Simulation summary

DFT (PBEsol) gives a Zn_{Al} center (next to 4 Co and 4 Ni) in CoNi3Al2 (space group No. 99) (1 in 8) a substitutional energy of 1.04 eV.
DFT (PBEsol) gives a Fe_{Al} center (next to 6 Al and 8 Ru) in Ru2Al3 (space group No. 139) (1 in 15) a substitutional energy of 1.61 eV.
HSE06 hybrid DFT predicts that a Cu_{Zn} center in Zn2Sn2PSb3 (space group No. 5) (1 in 8) (remark: doubtful: it includes the strain energy of another functional's geometry) has a substitutional energy of 0.83 eV.
r2SCAN meta-GGA gives Sn substituting for Pb in FrPbF3 (space group R3c) (1 in 6) (remark: doubtful: the cell isn't fully relaxed) a substitutional energy of 0.48 eV.
AM05 gives an Ag_{Mo} center in TiNbMo2 (space group No. 123) (1 in 16) (remark: doubtful: it includes the strain energy of another functional's geometry) a substitutional energy of 0.39 eV.
r2SCAN meta-GGA predicts that a Gd_{La} center in fergusonite lanthanum niobate (space group No. 15) (1 in 4) (remark: doubtful: it includes the strain energy of another functional's geometry) has a substitutional energy of 0.25 eV.
r2SCAN meta-GGA predicts that Bi substituting for Sb in SrRu4Sb12 (space group Im-3) (1 in 24) has a substitutional energy of 0.47 eV.
r2SCAN+D3(BJ) predicts that Sb substituting for Se (site 2 of 4) in In5Ga3Se4S4 (space group P1) (1 in 8) (remark: doubtful: it includes the strain energy of another functional's geometry) has a substitutional energy of 2.13 eV.
optB88-vdW gives a Sb_{Bi} center in Ag4SnBi (space group No. 216) (1 in 4) (remark: doubtful: it includes the strain energy of another functional's geometry) a substitutional energy of 0.21 eV.
BEEF-vdW predicts that W substituting for In in Pd3In (space group Pm-3m) (1 in 8) (remark: doubtful: it includes the strain energy of another functional's geometry) has a substitutional energy of 0.85 eV.
HSE06 hybrid DFT gives a N_{C} center in Cr23C6 (space group No. 225) (1 in 6) (remark: doubtful: it includes the strain energy of another functional's geometry) a substitutional energy of -0.03 eV.
r2SCAN+rVV10 predicts that Pt substituting for Cu in Pd5AuCu2 (space group I4/mmm) (1 in 8) has a substitutional energy of 0.14 eV.
BEEF-vdW predicts that Ru substituting for Fe (3-fold site) in Fe2SnBiO6 (space group R3) (1 in 8) (remark: not the ground state; doubtful: it includes the strain energy of another functional's geometry) has a substitutional energy of 1.27 eV.
HSE06 hybrid DFT predicts that In substituting for Hg in Ba2Hg (space group I4/mmm) (1 in 9) has a substitutional energy of 0.08 eV.
HSE06 hybrid DFT gives Bi substituting for Hf (site 3 of 3) in Hf5N2 (space group P-1) (1 in 20) a substitutional energy of 3.67 eV.
HSE06 hybrid DFT gives a Pt_{As} center in cadmium diarsenide (space group No. 98) (1 in 16) (remark: doubtful: it includes the strain energy of another functional's geometry) a substitutional energy of 1.53 eV.